Computed values

| compound | symmetry | functional | bulk modulus B [GPa] |
|---|---|---|---|
| Zr4Ta9C11 | No. 1 | DFT (r2SCAN) | 248 |
| CuMn2AlO6 | C2/m | r2SCAN+U | 87 |